Simulation summary

rhombohedral Co$_{2}$InSnO$_{6}$ (R3, No. 146) by r2SCAN+U => 1D u$_{rms}$(Co) at 0 K 0.037 Å, 1D u$_{rms}$(In) at 0 K 0.032 Å, 1D u$_{rms}$(Sn) at 0 K 0.030 Å, 1D u$_{rms}$(O) at 0 K 0.052 Å
Hf3Al3C5 (P63/mmc), Hf 4f core level, reference: hafnium, in space group 194 by DFT (r2SCAN) => Fermi-level-referenced binding energy (BE) 14.46 eV, core-level shift 0.26 eV, initial-state contribution to the core-level shift -0.17 eV, screening contribution to the core-level shift 0.44 eV
rhombohedral CuInTeS (R3m, No. 160) by r2SCAN+SOC (remark: The undoped crystal's own electrons and holes change the coefficient by 10 μV/K or more up to 10²¹ per cm³ at 300 K, up to 10²¹ at 600 K and up to 10²¹ at 900 K, and the second set's often at heavier doping and lower temperature too. Those values, of which some even have their sign reversed, hang on the overlap, and on giving electrons and holes the same relaxation time. r2SCAN can close a real gap. HSE06 gives these bands no gap) => Seebeck coefficient along a at zero doping and T = 300 K -6 uV/K, Seebeck coefficient along a at zero doping and T = 600 K -17 uV/K, Seebeck coefficient along a at zero doping and T = 900 K -18 uV/K, intrinsic Seebeck coefficient along the c axis at 300 K -40 uV/K, intrinsic Seebeck coefficient along the c axis at 600 K -80 uV/K, intrinsic Seebeck coefficient along the c axis at 900 K -105 uV/K
tetragonal cerium oxytelluride (I4/mmm, No. 139) by DFT (r2SCAN) => magnetic moment per atom 0.4 μB per atom
NaCuSe (P4/nmm) by DFT (r2SCAN) => 1D u$_{rms}$(Na) at 298 K 0.137 Å, 1D u$_{rms}$(Cu) at 298 K 0.189 Å, 1D u$_{rms}$(Se) at 298 K 0.119 Å
BaSiTeO6 (P-31c) by DFT (r2SCAN) => u$_{rms}$,∥c(O, 298 K) 0.088 Å, square root of the mean-square displacement (MSD) of O along an axis normal to c at 298 K 0.079 Å
orthorhombic HfSnS$_{3}$ (Pnma, No. 62), p-type carriers by HSE06+SOC => max. power factor/τ (T = 300 K) 5.4 ×10¹⁰ W/(m K² s), max. power factor/τ (T = 600 K) 12 ×10¹⁰ W/(m K² s), max. power factor/τ (T = 900 K) 18 ×10¹⁰ W/(m K² s)
LaMnSbO (P4/nmm), at 300 K by DFT (r2SCAN) => lattice thermal conductivity (κ$_{l}$) along [100] 7.7 W/(m·K), κ$_{lat}$ (b axis) 7.7 W/(m·K), κ$_{L}$,c 3.6 W/(m·K)
monoclinic InGeS$_{3}$ (C2/m, No. 12), conduction electrons by r2SCAN+SOC (remark: The undoped crystal's own electrons and holes change the coefficient by 10 μV/K or more up to 10¹⁸ per cm³ at 900 K, and the second set's often at heavier doping and lower temperature too. Those values hang on the gap, and on giving electrons and holes the same relaxation time. r2SCAN usually makes a gap too narrow. HSE06 gives these bands a gap of 1.41 eV) => S at carrier concentration 1e+18 cm⁻³ and T = 300 K -450 uV/K, S at carrier concentration 1e+19 cm⁻³ and T = 300 K -258 uV/K, S at carrier concentration 1e+20 cm⁻³ and T = 300 K -109 uV/K, S at carrier concentration 1e+21 cm⁻³ and T = 300 K -19 uV/K
BaHfN2 (P4/nmm), at 600 K by DFT (r2SCAN) => phonon thermal conductivity (κ$_{ph}$) 3.2 W/(m·K), lattice thermal conductivity without isotope scattering 3.2 W/(m·K), phonon thermal conductivity κ$_{ph}$ in grains of size 100 nm 2.7 W/(m·K), lattice thermal diffusivity 1.5 mm²/s, heat capacity at constant volume (C$_{v}$) 2.18 MJ/(m³ K), specific-heat-weighted anharmonic phonon linewidth in percent of frequency 4.0
hexagonal Y$_{3}$MgAlS$_{7}$ (P6$_{3}$, No. 173) by DFT (r2SCAN) => highest polar LO phonon frequency 499 cm^-1
orthorhombic sodium ditungstate (Cmc2$_{1}$, No. 36) by DFT (r2SCAN) => elastic stiffness C44 14.9 GPa, elastic stiffness C55 68.9 GPa, elastic stiffness C66 47.4 GPa
trigonal BaCaAg$_{2}$P$_{2}$ (P$\bar{3}$m1, No. 164) by DFT (r2SCAN) => average second-order on-site IFC of Ba atoms 67 N/m, average second-order on-site IFC of Ca atoms 63 N/m, average second-order on-site IFC of Ag atoms 72 N/m, average second-order on-site IFC of P atoms 92 N/m
triclinic Co$_{3}$Cr$_{4}$(PO$_{4}$)$_{6}$ (P$\bar{1}$, No. 2) by r2SCAN+U => formation enthalpy -2.3 eV per atom
W3MoTe2Se6 (P-6m2) by HSE06+SOC => Seebeck coefficient along a at zero doping and T = 600 K -322 uV/K, Seebeck coefficient along a at zero doping and T = 900 K -288 uV/K
orthorhombic Sr$_{5}$Sn$_{2}$As$_{6}$ (Pbam, No. 55) by r2SCAN+rVV10 => 1D u$_{rms}$(Sr) at 298 K 0.104 Å, 1D u$_{rms}$(Sn) at 298 K 0.094 Å, 1D u$_{rms}$(As) at 298 K 0.099 Å